DFT results

tetragonal AlCuTi2 [P4/mmm] / PBEsol (remark: doubtful: the cell is unstable against strain in DFT) / c11 164.1 GPa / c12 99.20 GPa / c13 114.6 GPa / c33 179.4 GPa / c44 101.0 GPa
trigonal In2CH2 [P-3m1] / PBEsol / c11 113.9 GPa / c12 30.87 GPa / c13 0.74 GPa / c33 8.60 GPa / c44 -0.53 GPa
tetragonal Ge2N2S [I4/mmm] / PET-OMAD-S (machine-learned potential) (remark: doubtful: the cell is unstable against strain in DFT) / c11 166.9 GPa / c12 182.2 GPa / c13 45.56 GPa / c33 293.1 GPa / c44 29.11 GPa
trigonal As2Cu2SrZn [P-3m1] / HSE06 (remark: doubtful: the cell is unstable against strain in DFT) / c11 148.5 GPa / c12 64.18 GPa / c13 31.75 GPa / c33 119.6 GPa / c44 -64.81 GPa
cubic barium fluorotitanate [Fm-3m] / PET-MAD-S 1.6 (machine-learned potential) / c11 106.1 GPa / c12 19.80 GPa / c44 -0.24 GPa
cubic Cd2MgZn [Fm-3m] / PBEsol (remark: doubtful: the cell is unstable against strain in DFT) / c11 39.50 GPa / c12 62.50 GPa / c44 9.86 GPa
NiCu2Al [F-43m] / SevenNet-0 (machine-learned potential) / c11 144.3 GPa / c12 151.9 GPa / c44 69.39 GPa
Sb3GaS3Se3 [R3] / LDA (remark: doubtful: the cell is unstable against strain in DFT) / c11 61.11 GPa / c12 53.08 GPa / c13 31.03 GPa / c33 43.87 GPa / c44 4.21 GPa
NaLi3O2 [P-4m2] / PBEsol (remark: doubtful: the cell is unstable against strain in DFT) / c11 116.3 GPa / c12 72.57 GPa / c13 23.57 GPa / c33 166.3 GPa / c44 -45.10 GPa
tetragonal Au2CuTa [P4mm] / EAM (force field) / c11 231.0 GPa / c12 82.42 GPa / c13 143.7 GPa / c33 182.0 GPa / c44 51.36 GPa
BaCu2Te2 [I4/mmm] / PBEsol (remark: doubtful: the cell is unstable against strain in DFT) / c11 98.56 GPa / c12 20.80 GPa / c13 39.61 GPa / c33 80.10 GPa / c44 -33.41 GPa
tetragonal Ag2CuSi [P4/mmm] / PBEsol (remark: doubtful: the cell is unstable against strain in DFT) / c11 117.1 GPa / c12 135.1 GPa / c13 110.1 GPa / c33 182.0 GPa / c44 49.81 GPa
Ca2SrCl6 [P-62m] / vdW-DF2 (remark: doubtful: the cell is unstable against strain in DFT) / c11 -15.88 GPa / c12 119.7 GPa / c13 28.59 GPa / c33 54.09 GPa / c44 20.73 GPa